crystal	space group	theory	remark	ΔE_mix vs. Cmmm Ba4TeSI2 and Cmmm Ba4TeSeI2 [meV atom⁻¹]
Ba8I4SSeTe2	Immm, no. 71	SG4	doubtful: it includes the strain energy of another functional's geometry	0.450